{"compound": "methyl-terminated amorphous SiO2 with residual OH (2.8 Si-CH3 and 1.4 OH per nm²), a model of SiOCH", "system": "bis(ethylcyclopentadienyl)ruthenium adsorbed on a full inhibitor layer of (dimethylamino)dimethyl(octyl)silane (bound by SiMe2(nOct)(NMe2) + H* → SiC10H23* + C2H7N; 0.7 per nm²), in-plane cell area 1.45 nm², pressure of the gas 10 Pa", "method": "transition-state theory on r²SCAN+rVV10", "remark": "not checked against measurements; one patch of a glass that a learned potential made; the slab may have a lower form; with estimated vibrations", "log10 of the fractional coverage of physisorbed or chemisorbed intact molecules in equilibrium with the gas at 250 °C, not counting reactions": -8.5}